Computed values

| compound | space group | case | functional | remark | result |
|---|---|---|---|---|---|
| ordered Sc$_{0.75}$In$_{0.25}$N | Cmmm | neutral Sc vacancy (site 2 of 3), periodic cell with 32 atoms | CAM-B3LYP | doubtful: the moment doesn't fit the electron count, so bands are partly filled on this k-mesh | calculated maximum gap around the Fermi energy 1.061 eV; calculated HOMO-LUMO energy gap ΔE$_{HL}$ 0.000 eV; net spin magnetisation per cell 1.75 μ_B; highest spin moment of any atom 0.592 μ_B |
| AgKSe | P4/nmm | Au-for-Ag substitution, 1/8 substitution | PBEsol | - | calculated maximum gap around the Fermi energy 0.679 eV; calculated HOMO-LUMO energy gap ΔE$_{HL}$ 0.679 eV |
| Ga$_{2}$CuAuO$_{4}$ | P$\bar{6}$m2 | Ag-for-Cu substitution, 1/4 substitution | HSE06 | - | calculated maximum gap around the Fermi energy 1.372 eV; calculated HOMO-LUMO energy gap ΔE$_{HL}$ 1.372 eV |
| GaIn$_{4}$ScN$_{6}$ | Cm | neutral Sc antisite on the In site (site 3 of 4), periodic cell with 36 atoms | r²SCAN | - | calculated maximum gap around the Fermi energy 1.136 eV; calculated HOMO-LUMO energy gap ΔE$_{HL}$ 1.136 eV |
| K2GeSe3 | P-1 | Cl substituting for Se (site 1 of 3), 1 in 18 | HSE06 | - | calculated maximum gap around the Fermi energy 1.204 eV; calculated HOMO-LUMO energy gap ΔE$_{HL}$ 1.204 eV; net spin magnetisation per cell 1 μ_B; highest spin moment of any atom 0.210 μ_B |
| RbKMg2H6 | P4/mmm | Na substituting for K, 1 in 4 | PBEsol | - | calculated maximum gap around the Fermi energy 2.270 eV; calculated HOMO-LUMO energy gap ΔE$_{HL}$ 2.270 eV |
| ordered In$_{0.25}$Ga$_{0.75}$Se | - | nanosheet | vdW-DF3-opt2 | - | calculated maximum gap around the Fermi energy 1.627 eV; calculated HOMO-LUMO energy gap ΔE$_{HL}$ 1.627 eV |
| ordered CdS$_{0.4}$Se$_{0.6}$ | C2 | neutral S antisite on the Se site (site 2 of 2), periodic cell with 40 atoms | HSE06 | - | calculated maximum gap around the Fermi energy 1.696 eV; calculated HOMO-LUMO energy gap ΔE$_{HL}$ 1.696 eV |
| strontium orthogermanate (Sr$_{2}$GeO$_{4}$) | P2$_{1}$/c | Si-for-O substitution (site 3 of 4), 1/16 substitution | HSEsol | - | calculated maximum gap around the Fermi energy 2.092 eV; calculated HOMO-LUMO energy gap ΔE$_{HL}$ 2.092 eV |
| Y3CuSnSeS6 | P1 | middle pair | HSE06 | - | calculated maximum gap around the Fermi energy 2.552 eV; calculated HOMO-LUMO energy gap ΔE$_{HL}$ 2.552 eV; pair association energy (negative favors association) -0.034 eV |
| NaH$_{4}$O$_{2}$I | P$\bar{1}$ | Se-for-I substitution, 1/6 substitution | HSE06 | - | calculated maximum gap around the Fermi energy 2.388 eV; calculated HOMO-LUMO energy gap ΔE$_{HL}$ 1.737 eV; net spin magnetisation per cell 1 μ_B; highest spin moment of any atom 0.543 μ_B |
| ordered Cd$_{0.25}$Zn$_{0.75}$S$_{0.5}$Se$_{0.5}$ | Pm | neutral Zn antisite on the Cd site, periodic cell with 32 atoms | HISS | - | calculated maximum gap around the Fermi energy 2.844 eV; calculated HOMO-LUMO energy gap ΔE$_{HL}$ 2.844 eV |